{"formula": "periodic bulk crystal of LaF3", "sg": "P-3c1", "case": "etch reaction LaF3(s) + 2 C2H6(g) → LaF(C2H5)2(g) + 2 HF(g)", "xc": "RPBE//r²SCAN+rVV10", "remark": "only r2SCAN+rVV10 has a lab check's verdict", "overall reaction energy, normalized per atom removed [eV]": 8.00}
{"formula": "ZrO2 with the monoclinic P21/c structure, Sc acceptors on 6.25% of the cation sublattice, O-site vacancies (1.56%) providing charge compensation", "case": "clamped to the polar phase's (001) plane at +2% biaxial strain, in its own lowest orientation, one quasi-random Zr30Sc2O63 cell", "xc": "r2SCAN", "remark": "not checked against measurements", "tr(ε^S)/3 (static, relative)": 19.7, "εr,⊥ (static, clamped), long axis and twofold axis in the film's plane": 21.9, "average high-frequency dielectric constant ε∞": 4.79, "smallest principal component of the clamped static dielectric tensor": 16.9, "second-largest principal static permittivity at constant strain": 20.2, "largest principal static relative permittivity ε^S": 21.9}
{"formula": "bare Ru(0001)", "case": "surface Ru atom (bonded to 9 Ru, and to W of the adsorbate; 0.2 Å above the adsorbate-free surface's top heavy atom) beside the adsorbed product of the step WF5* → WF4* + F* (earlier: WF6 dissociates at its bond to F), coverage 0.99 per nm²", "xc": "r²SCAN ΔSCF on r²SCAN+rVV10 geometries", "remark": "its lab check passed, but had no case like this; the product may have lower forms", "Ru 3d5/2 XPS peak position on a Fermi-referenced binding-energy scale calibrated with one measured line [eV]": 280.02, "ruthenium 3d5/2 core-electron binding energy shift (ΔCEBE) from the same level in the substrate [eV]": 0.03, "initial-state contribution to the Ru 3d5/2 core-level shift relative to the substrate peak [eV]": -0.21, "final-state contribution to the Ru 3d5/2 core-level shift relative to the substrate peak [eV]": 0.24}
{"formula": "NbCl5 on a Si(100)-(2×1) slab whose dimers each hold one OH and one H, with all OH on the same side of the row", "case": "coverage 0.85 per nm², intact", "xc": "rev-vdW-DF2//r²SCAN+rVV10", "remark": "not checked against measurements", "adsorption energy E_ads (negative = exothermic) [eV]": -1.28}
{"formula": "a 5-layer stack of BN in Ab Bc Cb Ba Ac stacking", "case": "sites lettered from the bottom, anions in capitals", "xc": "HSE06 on r²SCAN+rVV10 geometries", "remark": "not checked against measurements", "CBM energy at the M point referenced to the top-surface vacuum level [eV]": -0.867, "layer 1 contribution to the CBM (layers counted from the bottom) [%]": 3, "layer 2 contribution to the CBM (layers counted from the bottom) [%]": 12, "layer 3 contribution to the CBM (layers counted from the bottom) [%]": 28, "layer 4 contribution to the CBM (layers counted from the bottom) [%]": 32, "layer 5 contribution to the CBM (layers counted from the bottom) [%]": 25}
{"formula": "non-crystalline InGaZnO4 formed by cooling at 270 kelvin per picosecond", "case": "O atom (bonded to 1 In, 1 Ga and 2 Zn; 3.10 Å from the defect) at an O vacancy holding two H (charge 0; as two H on metals; the missing O was bonded to 1 In, 1 Ga and 2 Zn; nearest metals Ga at 1.9 Å, Zn at 2.1 Å, Zn at 3.1 Å, In at 3.3 Å and In at 3.4 Å)", "xc": "r2SCAN", "remark": "such values missed their lab check; a learned potential made the glass; includes a lasting rearrangement of the glass", "nuclear quadrupole coupling constant C_Q of ¹⁷O [MHz]": 2.49, "electric field gradient asymmetry parameter": 0.65}
{"formula": "decomposition of surface-bound C2H4 to surface-bound CH2CH and H on Rh(111) with 4.0 coadsorbed C atoms per nm²", "case": "1.01 nm² cell", "xc": "optB88-vdW//rev-vdW-DF2", "remark": "the same calculation in rev-vdW-DF2 missed its lab check on clean surfaces' barriers", "intrinsic activation energy of the surface step, from the adsorbed reactant [eV]": 0.71, "transition-state energy relative to the separately adsorbed products [eV]": 0.42, "TS energy shift, covered minus clean surface, gas-referenced [eV]": 0.27}
{"formula": "a single Ti adatom on Mo(110)", "xc": "transition-state theory on PBEsol with r²SCAN+rVV10's prefactor", "remark": "the same calculation in r2SCAN+rVV10 missed its lab check on barriers", "single-path hopping rate in the most favorable direction at 25 °C [s⁻¹]": 1.5e+07, "single-path hopping rate in the most favorable direction at 100 °C [s⁻¹]": 1.8e+08, "single-path hopping rate in the most favorable direction at 250 °C [s⁻¹]": 2.9e+09, "single-path hopping rate in the most favorable direction at 400 °C [s⁻¹]": 1.4e+10}
{"formula": "free-standing HfO2 slab (parent phase: polar orthorhombic Pca21, orientation: (011), cation layers: 8)", "case": "polar axis c, with 3 × (O replaced by 2 F) on each face per 37 Å² cell", "xc": "one-shot HSE06 on r²SCAN+rVV10 orbitals and geometries", "remark": "not checked against measurements; includes the effect of the field from its faces' net charge", "slab excess energy over the bulk crystal and isolated HF and H2O at 0 K, divided by the combined area of both faces [J/m²]": -0.648, "energy above the monoclinic bulk (space group P21/c), with HF and H2O referenced to the free molecules at 0 K [meV per cation]": -115.8}
{"formula": "bixbyite indium(III) oxide", "sg": "Ia-3", "case": "Zn_i defect, charge +2", "xc": "PBEsol", "minimum principal value of the onsite force-constant tensor Φii of the zinc atom [eV/Å²]": 8.0, "Zn self-force constant in the principal direction of intermediate stiffness [eV/Å²]": 8.0, "largest eigenvalue of the on-site force-constant matrix of Zn [eV/Å²]": 9.1}
{"formula": "the aqueous equilibrium [Fe(H2O)6]³⁺ + C2F3O2⁻ ⇌ [Fe(C2F3O2)(H2O)5]²⁺ + H2O", "case": "ligand, in any protonation state: trifluoroacetate", "xc": "LC-ωPBE-D3(BJ)/SMD//B3LYP-D4 with no outer waters", "remark": "the same calculation in ωB97M-V/SMD missed its lab check; the method's mean absolute error on like measurements is 8.8 log units", "common logarithm of the equilibrium binding constant at 25 °C": 7.2}
{"formula": "the gas-phase dissociative ionization e⁻ + In(MeCp)Me2 → In(MeCp)Me + CH3⁺ + 2 e⁻", "xc": "B2GP-PLYP-D3(BJ)//ωB97X-D3(BJ)", "remark": "not checked against measurements", "thermochemical reaction threshold ΔE(0 K) [eV]": 12.21}
{"formula": "bare C54-phase TiSi2(001)", "case": "S atom (bonded to H and C, and to Ti of the surface) of intact adsorbed BuSH, coverage 0.64 per nm²", "xc": "PBEsol ΔSCF on r²SCAN+rVV10 geometries", "remark": "its lab check passed, but had no case like this; the thin slab distorts; the surface is metastable, as it has a lower form", "S 2p3/2 XPS peak position on a Fermi-referenced binding-energy scale calibrated with one measured line [eV]": 163.90}
{"formula": "amorphous In-Zn-O with In:Zn = 1:1", "case": "O atom (bonded to 2 In and 1 Zn; to 2 In and 2 Zn without the defect; 3.95 Å from the defect) at interstitial H (charge -1; as a hydroxyl; nearest metals In at 2.6 Å, In at 2.7 Å, In at 2.7 Å, Zn at 2.9 Å and Zn at 3.1 Å)", "xc": "r2SCAN", "remark": "such values missed their lab check; a learned potential made the glass; metals trap two of the electrons, and in HSE06 such forms are almost never as stable as charge +1; includes a lasting rearrangement of the glass", "nuclear quadrupole coupling constant C_Q of ¹⁷O [MHz]": 2.45, "electric field gradient asymmetry parameter": 0.25}
{"formula": "Ca-substituted ZnO in the rocksalt structure (Ca cation-site fraction 4.17%)", "case": "stress-free, one quasi-random Zn46Ca2O48 cell", "xc": "HSE06 on r²SCAN+rVV10 geometries", "remark": "this method missed its lab check", "computed band gap (counting any defect levels) [eV]": 2.90}
{"formula": "Ge atom inserted into amorphous SiO2", "case": "charge +3, Fermi level at mid-gap, mean over cells' lowest sites", "xc": "r²SCAN+rVV10 on r²SCAN geometries", "remark": "not checked against measurements; a learned potential made the glass; charge or spin leaves the guest in some cells", "formation energy in the Ge-rich limit (bulk Ge reference) [eV]": 8.18, "solution energy relative to a free Ge atom [eV]": 4.12}